Calculated properties

r²SCAN+rVV10 run on Sr2ScHfAs4 in P2/m finished: colour parameter L* = 67, redness (a*) = -4, yellowness (b*) = 7, CIELAB chroma C* = 8